DFT results

When a stack of α-In2Se3-type In2S3 (fourfold side down), α-In2Se3-type In2S3 (fourfold side up) and α-In2Se3-type In2S3 (fourfold side up) (bottom to top) in AbBcA BaCcB CbAaC stacking (sites lettered from the bottom, anions in capitals) is calculated with rev-vdW-DF2 with spin-orbit coupling (remark: not checked against measurements; rough, as the gap is nearly or fully closed), the difference in mean electrostatic potential at the atomic sites (layer 2 minus layer 1, counted from the bottom) is -76.6 mV and the difference in mean electrostatic potential at the atomic sites (layer 3 minus layer 2, counted from the bottom) is 1122.5 mV.
When the gas-phase dissociative electron attachment e⁻ + Rh(C5Me5) → Rh + C5Me5⁻ is calculated with PBE0-D3(BJ)//ωB97X-D3(BJ) (remark: not checked against measurements; a ground state's spin is unsure; an atom's spin-orbit lowering may be too small), the thermochemical threshold Eth(0 K) is 1.63 eV.
We ran ωB97M-V/SMD//B3LYP-D4 on the intermediate in the aqueous cleavage of the Si-H bond of Si(GeH3)2(OH)-H (a cluster model of SiGe) by water (3 further explicit waters, in pure water, associative path; at this point: adduct) and found that its Si-H WBO (bond to leaving group) is 0.85, its intrinsic atomic orbital (IAO) charge on the Si center is 1.02 e and its IAO charge on the leaving H is -0.20 e.
We ran HSE06 + transition-state theory with r2SCAN prefactors on oxygen vacancy (V_O) in amorphous indium zinc oxide with In:Zn = 1:2 (156-atom sample no. 1) (remark: a learned potential made the glass; not checked against measurements) and found that its activation energy for defect diffusion (charge +2, 100–400 °C) is 1.37 eV and its lg(D0 / cm² s⁻¹), charge state +2, Arrhenius fit over 100–400 °C is -1.1.
We ran HSE06 on a Ge atom (bonded to 2 Si at 2.36 to 2.38 Å, 1 Ge at 2.44 Å and 1 Sb at 2.63 Å; bonded to the added Sb; 1.8 Å into the Si0.75Ge0.25 from the Si0.75Ge0.25/SiO2 interface at the channel's lower face) at a Si dangling bond (backed by two Ge and one O) with Sb in place of the Si (charge 0; at the Si0.75Ge0.25/SiO2 interface at the channel's lower face) in a stack of HfO2/SiO2 gate stack on Si0.75Ge0.25(001) biaxially strained to Si (remark: one small model of the interface; the alloy is an ordered stand-in) and found that its IAO atomic charge of germanium in the electronic ground state is -0.19 e.
We ran harmonic transition-state theory on r2SCAN+rVV10//rev-vdW-DF2 on *SiHCl → *SiCl + *H on t-MoSi2(112) (tetragonal phase, Si-terminated) (remark: the same calculation in rev-vdW-DF2 missed its lab check on barriers; the barrier may be too low, as DFT didn't follow the whole path) and found that its log10 of the forward rate constant in s⁻¹ at 200 °C is 5.9, its log10 of the forward rate constant in s⁻¹ at 300 °C is 7.2 and its log10 of the forward rate constant in s⁻¹ at 400 °C is 8.0.
We ran r²SCAN on an O atom (bonded to 1 In, 1 Ga and 1 Zn; 2.98 Å from the defect) at an O vacancy holding one H (charge +1; as H on metal; the missing O was bonded to 1 In, 1 Ga and 1 Zn; nearest metals Ga at 1.9 Å, Zn at 2.3 Å, In at 2.6 Å, Zn at 3.0 Å and In at 3.5 Å) in amorphous multicomponent oxide with In, Ga and Zn cations in a mole ratio of 4:2:3 (remark: such values missed their lab check; a learned potential made the glass) and found that its electric quadrupole coupling constant C_Q of the O-17 nucleus is 4.28 MHz and its EFG asymmetry parameter η is 0.69.
We ran r2SCAN+rVV10 on atomic N adsorbed on Si0.5Ge0.5(100), with OH on each dimer's Si and H on its Ge, on alternate sides of the row (coverage 0.82 per nm²) (remark: the gap nearly closes, so it's sensitive to the cell and method; one random arrangement of the alloy; a bond of the surface opens) and found that its net charge of the adsorbed species by Bader partitioning is -2.02 e, its vacuum-level change caused by the adsorbate is 0.04 eV and its absolute net spin population of the adsorbate from Hirshfeld analysis is 0.35 μB.
When the recoil ejection of Se from the surface of single-layer WSe2 (kick along the outward normal to the Se atom, which has 3 Se-W bonds to the surface and is outermost, 1.51 nm² cell at 0 K) is calculated with r2SCAN+rVV10 on r2SCAN geometries (remark: not checked against measurements), the neutral Se removal energy at frozen geometry is 6.07 eV.
When chromium at an interstitial site (Cr_i) in wurtzite AlN is calculated with HSE06 (remark: a lower state may be missing; less sure for a partly filled d or f shell; the host's gap may be too narrow; this method missed its lab check), the trap level Et − Ev (+3/+2) is 1.77 eV, the trap depth Ec − Et (+3/+2) is 3.83 eV, the trap level Et − Ev (+2/+1) is 2.88 eV, the trap depth Ec − Et (+2/+1) is 2.72 eV, the trap level Et − Ev (+1/0) is 4.45 eV and the donor ionization energy (+1/0) is 1.15 eV.
When the gas-phase dissociative electron attachment e⁻ + GaH(OiPr) → GaH + OiPr⁻ is calculated with CCSD(T)//ωB97X-D3(BJ) (remark: not checked against measurements), the thermochemical threshold Eth(0 K) is 0.61 eV.
We ran r²SCAN on an In atom (bonded to 6 O; 2.96 Å from the defect) at interstitial H (charge -1; as a hydroxyl; nearest metals Ga at 2.3 Å, Zn at 2.5 Å, Zn at 2.6 Å, In at 3.0 Å and Zn at 3.1 Å) in amorphous InGaZnO4 (cooled at 3 K/ps) (remark: not checked against measurements; a learned potential made the glass; it may ionize in a larger cell; metals trap two of the electrons, and in HSE06 such forms are almost never as stable as charge +1; without the cell's charged background, about 0.2 eV higher per unit of positive charge; with the core hole its sign may differ) and found that its initial-state In 1s core-level binding energy shift relative to the In average in the defect-free film is 0.08 eV and its initial-state ΔBE(In 1s) vs. the same atom without the defect is 0.47 eV.
We ran PBEsol ΔSCF on r2SCAN+rVV10 geometries on a surface Al atom (bonded to 6 Ni and 4 Al, and to O of the adsorbate; 0.1 Å above the adsorbate-free surface's top heavy atom; one of 2 alike) beside intact adsorbed O3 on bare NiAl(110) surface (coverage 1.08 per nm²) (remark: its lab check passed, but had no case like this; at best metastable, as a reacted form is lower) and found that its Al 2p3/2 relative binding energy (substrate line set to zero) is 0.35 eV.
When initially bare Cu(111), after adsorbing 9.1 F per nm² (0.66 nm² cell) is calculated with r2SCAN+rVV10, the number of broken back bonds per cell is 0.0.
When S substituting for Ru at the coincidence interface of RuAl(110) with Ti-terminated TiN(111) (one solute atom per 1.64 nm², matched at 13:21 surface cells, rotated by 11.3°, TiN strained by 1.7% and -1.2%) is calculated with RPBE (remark: the same calculation in r2SCAN missed its lab check; an idealized interface, with no sites tried inside the TiN; the conductor would break within itself first), the Rice-Wang change in work of separation per solute atom, solute on the TiN fracture surface (negative if embrittling) is -3.17 eV.
We ran ωB97M-V//ωB97X-D3(BJ) on MoClI⁺ → I⁺ + MoCl in the gas phase (remark: not checked against measurements; includes a large, rough spin-orbit shift) and found that its D(0 K) is 4.39 eV.